First-principles data

luzonite-type Ga₃AlAs₄, point defect Co_Al, ordered alloy by DD-RSH-CAM (remark: this charge state isn't settled) => distance from the Co atom to its nearest neighbour, As (charge -1) 2.46 Å, displacement of the Co atom from the lattice site (charge -1) 0.00 Å